First-principles data

Compound; Symmetry; Functional; Result
Mn6 O11 Sr1; #36; r²SCAN+U; "strontium phonon band centre 116 cm-1; manganese phonon band centre 293 cm-1; oxygen phonon band centre 435 cm-1"
Cr1 Nb1 Si1; #189; DFT (r2SCAN); "niobium phonon band centre 179 cm-1; chromium phonon band centre 234 cm-1; silicon phonon band centre 351 cm-1"
Am6 Np1 O12; #148; DFT (r2SCAN); "neptunium phonon band centre 162 cm-1; americium phonon band centre 109 cm-1; oxygen phonon band centre 345 cm-1"
NdPdBi; F-43m; r²SCAN+rVV10; "phonon band centre 106 cm-1; Debye characteristic temperature from the first moment of the phonon spectrum 203 K; largest phonon band gap 0 cm-1; zero-point energy correction 19.6 meV/atom; heat capacity per unit mass at constant volume and 298 K 0.159 J g⁻¹ K⁻¹"
Ag1 As1 O6 V1; #15; DFT (r2SCAN); "silver phonon band centre 140 cm-1; vanadium phonon band centre 309 cm-1; arsenic phonon band centre 278 cm-1; oxygen phonon band centre 471 cm-1"
Cs2 Mn1 Se4 Ti1; #70; r²SCAN+rVV10; "cesium phonon band centre 51 cm-1; manganese phonon band centre 175 cm-1; titanium phonon band centre 280 cm-1; selenium phonon band centre 123 cm-1"
Fe2 K2 O5 Rb4; #12; r²SCAN+U; "rubidium phonon band centre 80 cm-1; potassium phonon band centre 144 cm-1; iron phonon band centre 219 cm-1; oxygen phonon band centre 301 cm-1"
Bi1 O4 Y1; #13; DFT (r2SCAN); "yttrium phonon band centre 184 cm-1; bismuth phonon band centre 143 cm-1; oxygen phonon band centre 407 cm-1"
Cu2MgSiTeSe3; Cm; DFT (r2SCAN); "copper phonon band centre 116 cm-1; magnesium phonon band centre 228 cm-1; silicon phonon band centre 340 cm-1; tellurium phonon band centre 118 cm-1; selenium phonon band centre 153 cm-1"
Bi2 Ca1 Te4; #166; r²SCAN+rVV10; "calcium phonon band centre 161 cm-1; bismuth phonon band centre 70 cm-1; tellurium phonon band centre 91 cm-1"
Ag3 Cu1 I4; #121; r²SCAN+rVV10; "silver phonon band centre 69 cm-1; copper phonon band centre 103 cm-1; iodine phonon band centre 90 cm-1"
C10H6Cl6N2Zn; #117; r²SCAN+rVV10; "zinc phonon band centre 138 cm-1; carbon phonon band centre 852 cm-1; nitrogen phonon band centre 735 cm-1; hydrogen phonon band centre 1670 cm-1; chlorine phonon band centre 192 cm-1"
AgMo3O6(PO4)2; P21/m; r²SCAN+U; "silver phonon band centre 65 cm-1; molybdenum phonon band centre 274 cm-1; phosphorus phonon band centre 646 cm-1; oxygen phonon band centre 482 cm-1"
Ge3 Si1 Ti4; #11; DFT (r2SCAN); "phonon band centre 231 cm-1; Debye characteristic temperature from the first moment of the phonon spectrum 442 K; largest phonon band gap 41 cm-1; zero-point energy correction 42.9 meV/atom; heat capacity per unit mass at constant volume and 298 K 0.408 J g⁻¹ K⁻¹"
Ba1 In9 Ir2; #191; DFT (r2SCAN); "barium phonon band centre 50 cm-1; iridium phonon band centre 120 cm-1; indium phonon band centre 107 cm-1"
Cu3SbS4; Pmn21; DFT (r2SCAN); "copper phonon band centre 117 cm-1; antimony phonon band centre 140 cm-1; sulfur phonon band centre 249 cm-1"
HfTiO4 (hafnium titanate); #13; DFT (r2SCAN); "hafnium phonon band centre 147 cm-1; titanium phonon band centre 337 cm-1; oxygen phonon band centre 464 cm-1"
Ag2 Ge1 Hg1 S4; #7; DFT (r2SCAN); "silver phonon band centre 67 cm-1; mercury phonon band centre 53 cm-1; germanium phonon band centre 203 cm-1; sulfur phonon band centre 247 cm-1"
Mn1 O6 Te1 Ti1; #163; r²SCAN+U; "manganese phonon band centre 157 cm-1; titanium phonon band centre 309 cm-1; tellurium phonon band centre 247 cm-1; oxygen phonon band centre 463 cm-1"
orthorhombic lanthanum gallate; #62; DFT (r2SCAN); "lanthanum phonon band centre 132 cm-1; gallium phonon band centre 242 cm-1; oxygen phonon band centre 399 cm-1"
Mg1 Nb4 O10; #1; DFT (r2SCAN); "magnesium phonon band centre 341 cm-1; niobium phonon band centre 247 cm-1; oxygen phonon band centre 438 cm-1"
LaO(NO3) (lanthanum oxynitrate); #54; r²SCAN+rVV10; "lanthanum phonon band centre 142 cm-1; nitrogen phonon band centre 932 cm-1; oxygen phonon band centre 449 cm-1"
Mn1 O8 Ta2 Zn2; #15; r²SCAN+U; "zinc phonon band centre 179 cm-1; manganese phonon band centre 186 cm-1; tantalum phonon band centre 176 cm-1; oxygen phonon band centre 452 cm-1"
N3 Sc1 W1; #11; DFT (r2SCAN); "scandium phonon band centre 265 cm-1; tungsten phonon band centre 189 cm-1; nitrogen phonon band centre 544 cm-1"